First-principles data

r2SCAN gives N impurity at the bcc-Mo Σ19(116)[1-10] STGB (1 solute atom per 0.61 nm²) (remark: this method missed its lab check) an E_seg,min (from a bulk Mo interstitial site, negative if bound) of -2.09 eV. RPBE predicts that H segregant at the Ti-terminated Mo(110)/TiN(111) coincidence interface (1 solute per 0.98 nm², 14:13 surface unit cell match, twist angle 0.8°, TiN strain 0.2% and -2.7%) (remark: not checked against measurements; an idealized interface, with no sites tried inside the TiN) has an E_seg,min (from a bulk Mo interstitial site, negative if bound) of -0.97 eV.